Formula; Case; Theory; Remark; Transition level above valence band of Si (0/-1) [eV]
O dangling bond on a single Si near the SiO₂/Si(001) interface (model 3); 5.4 Å into the amorphous SiO2 from interface 1; HISS; "one site in one model; the same calculation in HSE06 missed its lab check"; 0.18